Calculated properties

Calculations on In substituting for Sn in Mg9GaSn2 (P4/mmm) (1 in 8) with PBEsol yield an energy of substitution of 0.30 eV.

Calculations on a titanium substitutional on hafnium in HfScN₂ (P4/mmm) (1/8 substitution) with PBEsol yield an energy of substitution of 0.35 eV.

Calculations on Ge substituting for P in LiNiPO4 (Cmcm) (1 in 6) with mBEEF (remark: doubtful: it includes the strain energy of another functional's geometry) yield an energy of substitution of 4.81 eV.

With r²SCAN+D3(BJ)-ATM, we obtain for F substituting for O (3-fold site) in Rb2H2SeO2Cl4 (Cmc21) (1 in 8) (remark: doubtful: it includes the strain energy of another functional's geometry) an energy of substitution of -0.08 eV.

Calculations on a gallium substitutional on zirconium in scheelite ZrGeO₄ (1/8 substitution) with PET-OMat-S+D3(BJ) (machine-learned potential) yield an energy of substitution of 7.65 eV.

With vdW-DF2, we obtain for a scandium substitutional on copper (site 2 of 2) in kesterite ZnCu₂GeTe₄ (1/8 substitution) (remark: doubtful: it includes the strain energy of another functional's geometry) an energy of substitution of -1.93 eV.

Calculations on a selenium substitutional on tellurium in BiLa₂Te (R3̄m) (1/7 substitution) with r²SCAN+SOC (remark: doubtful: it includes the strain energy of another functional's geometry) yield an energy of substitution of -0.59 eV.

Calculations on a lead substitutional on indium (site 2 of 2) in SnIn₂Ni₆Sb (P2) (1/6 substitution) with HSE06 yield an energy of substitution of 0.31 eV.

With r2SCAN, we obtain for a cobalt substitutional on nickel (next to 3 Ga, 1 La, 3 Ni and 3 Y) in Ga₂Ni₄YLa (P6̄m2) (1/16 substitution) an energy of substitution of 0.76 eV.

Calculations on Ta substituting for Zr in Mg2ScZrAu2Ag2 (P-4m2) (1 in 4) with HSE06 (remark: doubtful: it includes the strain energy of another functional's geometry) yield an energy of substitution of 1.66 eV.

With HSE06, we obtain for a palladium substitutional on silicon (site 2 of 2) in orthorhombic FeSi₂ (1/16 substitution) an energy of substitution of 2.40 eV.

Calculations on a cadmium substitutional on gold in Cu₄Au₄Ge (I4/mmm) (1/12 substitution) with PBEsol yield an energy of substitution of 0.00 eV.

With HSE06, we obtain for a bromine substitutional on silicon in hexagonal MoSi₂ (1/18 substitution) (remark: doubtful: it includes the strain energy of another functional's geometry) an energy of substitution of 6.05 eV.

With PBEsol, we obtain for a phosphorus substitutional on tellurium in A15 Nb₃Te (1/8 substitution) an energy of substitution of -0.94 eV.

With HSE06, we obtain for a fluorine substitutional on nitrogen (next to 4 Hf and 2 Zr) in ordered Hf₁.₅Zr₀.₅N (C2/m) (1/12 substitution) an energy of substitution of 0.33 eV.

Calculations on a sodium substitutional on calcium in AlGa₂InIrCa (Pmma) (1/4 substitution) with HSE06 (remark: doubtful: it includes the strain energy of another functional's geometry) yield an energy of substitution of 1.38 eV.

With r²SCAN+D3(BJ), we obtain for an indium substitutional on tin (site 2 of 4) in Sn₄VS₃Se₇ (P3m1) (1/12 substitution) (remark: doubtful: it includes the strain energy of another functional's geometry) an energy of substitution of 0.30 eV.

With PET-OMAD-S (machine-learned potential), we obtain for Hf substituting for Nb in A15 Nb3Sn (Pm-3n) (1 in 24) an energy of substitution of -0.08 eV.

Calculations on a manganese substitutional on cobalt in Pt₃Co (Pm3̄m) (1/8 substitution) with SevenNet-l3i5 (machine-learned potential) yield an energy of substitution of -0.95 eV.

Calculations on Pb substituting for Ti in AlB2-type TiB2 (P6/mmm) (1 in 8) with r²SCAN-L yield an energy of substitution of 9.62 eV.

Calculations on a silver substitutional on ruthenium (site 1 of 3) in tetragonal Ru₂Ge₃ (1/16 substitution) with vdW-DF (remark: doubtful: it includes the strain energy of another functional's geometry) yield an energy of substitution of 2.85 eV.

With rMS-RPBEl, we obtain for Au substituting for Pt in L12 Pt3In (Pm-3m) (1 in 24) (remark: doubtful: it includes the strain energy of another functional's geometry) an energy of substitution of 0.28 eV.

With HSE06, we obtain for a tellurium substitutional on copper (site 1 of 2) in kesterite SnZnCu₂Se₄ (1/8 substitution) (remark: doubtful: it includes the strain energy of another functional's geometry) an energy of substitution of 2.87 eV.

Calculations on a tin substitutional on tellurium in Ga₂Se₂Te (I4₁md) (1/8 substitution) with HSE06 (remark: doubtful: it includes the strain energy of another functional's geometry) yield an energy of substitution of 1.87 eV.